Simulation summary

At the LAK with a full core hole on r2SCAN geometries level, an O atom (neighbours Zn at 1.95 Å (which has 5 O), In at 2.02 Å (5 O), In at 2.34 Å (6 O); 1.89 Å from the defect) at an O vacancy (charge +2; the missing O was bonded to 3 In and 1 Ga; nearest metals In at 2.1 Å, In at 2.5 Å, In at 2.5 Å, Ga at 2.8 Å and Ga at 3.7 Å) in amorphous In-Ga-Zn oxide (In:Ga:Zn = 3:2:1) (remark: such values missed their lab check; a learned potential made the glass) shows a shift of the onset of the O K-edge absorption (relative to the same atom without the defect) of -1.76 eV and a shift of the centroid of the O K-edge absorption (relative to the same atom without the defect) of -0.52 eV.